Computed values

compound & space group & system & method & remark & result & expt. \\
\hline
L12 Fe3Pd(111) surface & - & t_film = 8.6 Å & EAM (force field) & - & surface energy σ 1.44 J m⁻² & - \\
Ca2Si (dicalcium silicide) & Fm-3m, #225 & (111) face, t_film = 12.4 Å & PBE & doubtful: it includes the strain energy of another functional's geometry & surface energy σ 0.50 J m⁻² & - \\
Sc3InN4 & P-43m, #215 & - & LDA & - & ΔH_mix relative to ScN (F-43m) and InN (F-43m) -2.352 meV atom⁻¹ & - \\
Ti4Al2CN(10-10) surface & P-3m1, #164 & t_film = 5.2 Å & PBEsol & - & surface energy σ 2.61 J m⁻² & - \\
Sn3Ge5 & R3, #146 & silicon on the germanium site (SiGe) (next to 4 Ge), site fraction 1/20 & rev-vdW-DF2 & - & ΔE_sub 0.27 eV & - \\
LaSi2TaO8(100) surface & I-4m2, #119 & t_film = 3.5 Å & PBE & - & average nearest-neighbor distance 1.734 Å; slab thickness between the outermost nuclei 2.610 Å; separation of the closest pair of atoms 1.616 Å & - \\
ScAlTaNbO8 & Cm, #8 & - & LDA & - & ΔH_mix relative to Al2TaNbO8 (Cm) and Sc2TaNbO8 (Cm) 29.54 meV atom⁻¹ & - \\
Hf6Al2CN(110) surface & C2/m, #12 & t_film = 9.5 Å & PBEsol & - & surface energy σ 2.53 J m⁻² & - \\
Au3PS3 & R3c & - & LAK & - & calculated maximum gap around the Fermi energy 2.135 eV; calculated highest occupied to lowest unoccupied eigenvalue gap 2.135 eV & - \\
InGa3Sb2As2 & Amm2 & - & PBE & doubtful & elastic-constant Debye temperature T_D 247.2 K & - \\
ScInN2 & P4/mmm, #123 & - & r2SCAN & - & incompressibility 198 GPa & - \\
hexagonal BaTiO3 & P63/mmc & In substituting for Ti (site 2 of 2), 1 in 6 & HSE06 & - & calculated maximum gap around the Fermi energy 3.026 eV; calculated highest occupied to lowest unoccupied eigenvalue gap 0.000 eV; total magnetic moment per cell 1 Bohr magnetons; maximum local spin moment 0.132 Bohr magnetons & undoped BaTiO3 (tetragonal, P4mm): band gap 3.2 eV (approximate) \\
RuPdZnPb & P4mm, #99 & - & MACE-MPA-0 (machine-learned potential) & without LO-TO splitting & highest Γ-point phonon frequency 147 cm⁻¹ & - \\
Ti (titanium) & - & (001) surface slab, ~12 Å thick, outermost Ti replaced by Fe & PBEsol & - & work function 4.20 eV & - \\
Pd3PtGe2Si2 & Pm, #6 & - & PBEsol & - & volume per atom 15.3 Å³ per atom & - \\
MnBi2Se2Te2 & P1, #1 & neutral native tellurium interstitial (Te_i), periodic cell with 28 atoms & r2SCAN+rVV10 & - & total magnetic moment per cell 0.000 Bohr magnetons; maximum local spin moment 4.362 Bohr magnetons & - \\